Computed values

Compound & System & Theory & Remark & F-H separation at the saddle point for the dissociating bond [Å] & Magnitude of the TS imaginary frequency with the slab atoms held fixed [1/cm] & net QTAIM charge on the adsorbate in the transition state [e] & ΔZPE‡ (forward) [eV] \\
\hline
reaction HF* → F* + H* on Si-terminated MnP-type RhSi(011) (axes b < a < c) precovered with 10.1 F per nm² & surface cell area 1.58 nm² & rev-vdW-DF2 & the layer has a lower arrangement that the search missed; the surface itself rearranges; counts from the reactant's rearranged layer; the top may be too high, as its layer is in a higher form than the reactant's; may include a further rebuilding of the surface & 1.17 & 689 & -0.30 & -0.16 \\